Calculated properties

GaAlAs<sub>2</sub> (100) (Imm2), 7.4 Å film by r²SCAN -> surface energy γ 0.31 J/m^2
In<sub>3</sub>AsSb<sub>2</sub> (Cm), neutral In antisite on the As site (In<sub>As</sub>) (5-fold site), 24-atom cell, from the pure elements by PET-OMat-S (machine-learned potential) -> E<sub>form</sub> 0.16 eV
Ti6Ga2C (P4/mmm), Ta substituting for Ti (12-fold site), 1 in 24 by PBEsol+DMFT -> maximum long-time d-shell magnetic moment in the paramagnetic phase 0.332 Bohr magnetons, highest instantaneous on-site magnetic moment of the d electrons 1.677 Bohr magnetons
Pd<sub>4</sub>Cu<sub>3</sub>As (I4/mmm), neutral Pd antisite on the As site (Pd<sub>As</sub>), 32-atom cell, from the pure elements by HSE06 (remark: doubtful: it includes the strain energy of another functional's geometry) -> E<sub>form</sub> 0.46 eV
Hf<sub>2</sub>MoPt (Fm-3m), Zr substituting for Hf (Zr<sub>Hf</sub>), 25% Zr by HSE06 -> mean density of states in a window of roughly ±0.4 eV centred on E<sub>F</sub> 0.294 states/eV per atom
NaPSe<sub>3</sub> (010) (C2/m), 7.7 Å film by HSE06 -> mean nearest-neighbour distance 2.318 Å, distance between the top and bottom atomic planes of the slab 7.343 Å, shortest interatomic distance 2.111 Å
ZnAlSiN<sub>3</sub> (P1), B substituting for Al (B<sub>Al</sub>), 1 in 6 by r²SCAN -> computed largest gap near E<sub>F</sub> 4.010 eV, computed energy of the lowest unoccupied state relative to the highest occupied state 4.010 eV
AsP<sub>3</sub>, Te substituting for As (Te<sub>As</sub>) in a sheet, 1 in 12 by HSE12s (remark: doubtful) -> E<sub>vac</sub> − E<sub>VBM</sub> 5.53 eV
Rb<sub>2</sub>AgFeF<sub>6</sub> (Fm-3m), Mg substituting for Ag (Mg<sub>Ag</sub>), 1 in 4 by r²SCAN (remark: not the ground state) -> largest atomic spin magnetic moment 4.220 Bohr magnetons
Ti<sub>4</sub>Ag<sub>3</sub>AuZn<sub>8</sub> (I4/mmm) by MACE-MPA-0 (machine-learned potential) -> Debye temperature from elastic constants 304.4 K
Zn<sub>2</sub>Ge<sub>3</sub>O<sub>8</sub> (100) (C2/m), 14.4 Å film by PBEsol -> electron affinity χ 4.13 eV
KNa<sub>2</sub>Au<sub>3</sub>P<sub>2</sub> (R-3m), As substituting for P (As<sub>P</sub>), 1 in 16 by r2SCAN+D3(BJ)-ATM+SOC -> substitution energy E<sub>sub</sub> 0.01 eV
Co<sub>3</sub>Si<sub>4</sub> (C2/m) by SG4 -> mean atomic volume 12.2 Å^3/atom
W5Si3 (C2/c), Bi substituting for W (15-fold site), 1 in 20 by PBEsol -> mean density of states in a window of roughly ±0.4 eV centred on E<sub>F</sub> 0.564 states/eV per atom
Ga3Al2NP4 (Cm), (010) surface, 3.7 Å film by HISS -> computed band gap 3.42 eV
AcHO2 (P21/m), (100) surface, 13.0 Å film by LDA -> E<sub>vac</sub> − E<sub>VBM</sub> 4.73 eV